First-principles data

SrAuIn2Ge in I4mm | HSE06 | volume 24.8 A^3/atom
SeTe2 in P1, +1% (001) biaxial strain, out-of-plane dimension fixed | LDA | strain energy 2.162 meV per atom | average in-plane stress (tensile positive) 1.145 GPa